DFT results

Task: estimate the r²SCAN+U result for TaVO<sub>4</sub> (space group Cmmm).
Answer: ΔE<sub>f</sub> -2.9 eV atom⁻¹

Task: estimate the r²SCAN+rVV10 result for AgBS<sub>2</sub> (space group Ima2).
Answer: bulk modulus B<sub>0</sub> 58 GPa